Simulation summary

Calculations on Bi substituting for Y (site 1 of 2) in Y6SiS5 [C2/m] (1 in 18) with PBEsol yield a density of states within about 0.4 eV of the Fermi level of 0.356 states/eV per atom.

With r²SCAN, we obtain for a neutral Ag vacancy (4-fold site) in SrAg5Se4 [Immm] (30-atom cell) a density of states within about 0.4 eV of the Fermi level of 0.418 states/eV per atom.

Calculations on a substitutional Se impurity at the O site in Hf<sub>2</sub>O [Pnnm, #58] (substitution level 1/8) with r2SCAN+D3(BJ) yield a density of states within about 0.4 eV of the Fermi level of 0.322 states/eV per atom.

Calculations on a neutral vacant Cu site in Cu<sub>2</sub>GaHf<sub>2</sub> [P4/mbm, #127] (30 atoms/cell) with PBEsol yield a density of states within about 0.4 eV of the Fermi level of 0.661 states/eV per atom.

With vdW-DF, we obtain for Co6Pd [P-3m1] a density of states within about 0.4 eV of the Fermi level of 1.035 states/eV per atom, a spin polarisation near the Fermi level of -65.40 % and a largest spin moment on one atom of 1.766 μB.

With r2SCAN+SOC, we obtain for neutral Cu on the Au site (site 3 of 3) in Au<sub>5</sub>Ca<sub>6</sub>Cu [C2/m, #12] (36 atoms/cell) a density of states within about 0.4 eV of the Fermi level of 0.579 states/eV per atom.

Calculations on a substitutional Ba impurity at the Ca site in CaO<sub>4</sub>Ti<sub>2</sub> [Cmcm, #63] (16.7% Ba substitution) with PBEsol yield a density of states within about 0.4 eV of the Fermi level of 0.413 states/eV per atom.

Calculations on a substitutional Sb impurity at the Sn site in BaGaPtSn<sub>2</sub> [I4mm, #107] (5% Sb substitution) with HSE06 yield a density of states within about 0.4 eV of the Fermi level of 0.302 states/eV per atom.